DFT results

Calculations on BiF₆Na [Fm3̄m] (on the lattice of NaSbF6) with PBEsol yield a calculated E_g of 2.91 eV.

Calculations on a free-standing 2D crystal of GeP (+2.25% biaxial strain in its plane) with r2SCAN+D3(BJ) yield a calculated min. direct gap of 2.001 eV.

Calculations on Li2VNbO6 [R3] with SevenNet-0 (machine-learned potential) yield a compression modulus of 88 GPa.

With PET-OMAD-S (machine-learned potential), we obtain for quartz (O₂Si) [P3₂21] (+3% uniaxial strain along [1-100], other dimensions held) a strain energy of 2.858 meV per atom and a tension-positive uniaxial stress of 2.429 GPa.